[DFT-PBEsol] Y2O3 [R-3c], (0001) surface, 7.5 Å film: calculated band gap = 2.87 eV [experiment: bulk Y2O3 (cubic, Ia-3): band gap 5.6 eV]
[HSE03] ordered Hg0.5Zn0.5Cl2, isolated sheet: calculated band gap = 3.53 eV
[DFT (LDA)] titanium dioxide (TiO2), (001) slab, approximately 14 Å thick: calculated band gap = 2.58 eV
[DFT-HSE06] thallium monoselenide (TlSe) [I4/mcm], (1 0 1) slab, d_slab = 10.3 Å: calculated band gap = 1.12 eV [experiment: bulk TlSe (I4/mcm): band gap 0.74 eV (298 K)]